First-principles data

Task: estimate the GGA-PBEsol result for the (10-10) face of Sn3Ni2IrLa3 (P-62m, hexagonal) (12.8 Å thick film).
Answer: E_surf 1.2 J/m2

Q: What does LAK give for the (10-10) face of Al2InP2As (P6_3mc, hexagonal) (10.4 Å thick film) (remark: doubtful: it includes the strain energy of another functional's geometry)?
A: The E_surf is 0.7 J/m2.

Q: What does PET-MAD-S 1.6 (machine-learned potential) give for the (100) surface of BaCaTe4 (P4/nbm) (3.4 Å film)?
A: The E_surf is 0.5 J/m2.

Q: What does r2SCAN+rVV10 give for the (001) face of Ru6V5Mg (Immm, orthorhombic) (18.9 Å thick film) (remark: doubtful: it includes the strain energy of another functional's geometry)?
A: The E_surf is 3.2 J/m2.

Task: estimate the SevenNet-l3i5 (machine-learned potential) result for the (10-10) surface of HfZr2Co3 (P-3m1) (7.7 Å film).
Answer: E_surf 1.4 J/m2

Q: What does HSE06 give for the (010) surface of Ca2ZrO4 (Pbam) (14.7 Å film)?
A: The E_surf is 1.2 J/m2.

Task: estimate the GGA-PBEsol result for the (100) face of Ga5Mn2Ti (I4/mmm, tetragonal) (3.8 Å thick film).
Answer: E_surf 1.7 J/m2

Task: estimate the MACE-MPA-0 (machine-learned potential) result for the (10-10) face of BiSn2Cu3 (P6_3/mmc, hexagonal) (7.3 Å thick film).
Answer: E_surf 0.5 J/m2

Q: What does MACE-MPA-0 (machine-learned potential) give for the (100) face of AuCs5Br4 (I4/mmm, tetragonal) (10.2 Å thick film)?
A: The E_surf is 0.2 J/m2.

Q: What does r²SCAN give for the (001) face of Cu2AuPd2 (C2/m, monoclinic) (4.3 Å thick film)?
A: The E_surf is 1.8 J/m2.

Task: estimate the PET-OMat-S+D3(BJ) (machine-learned potential) result for the (100) face of AlVO3 (P2_1/m, monoclinic) (9.8 Å thick film) (remark: not the ground state).
Answer: E_surf 1.8 J/m2

Task: estimate the r2SCAN+SOC result for the (11-20) face of CsClF6 (R-3, rhombohedral) (7.9 Å thick film) (remark: doubtful: it includes the strain energy of another functional's geometry).
Answer: E_surf 0.1 J/m2

Q: What does r2SCAN+SOC give for the (10-10) surface of ScRhAs (P-62m) (17.0 Å film) (remark: doubtful: it includes the strain energy of another functional's geometry)?
A: The E_surf is 1.7 J/m2.

Task: estimate the WC result for the (110) face of NiKCs2F6 (Fm-3m, cubic) (6.3 Å thick film) (remark: doubtful: it includes the strain energy of another functional's geometry).
Answer: E_surf 0.3 J/m2

Task: estimate the r²SCAN result for the (110) face of Pd4PtFe5 (P4/mmm, tetragonal) (7.6 Å thick film).
Answer: E_surf 2.0 J/m2

Task: estimate the HSE06 result for the (010) face of VNbHf2N4 (Cm, monoclinic) (6.2 Å thick film) (remark: doubtful: it includes the strain energy of another functional's geometry).
Answer: E_surf 2.7 J/m2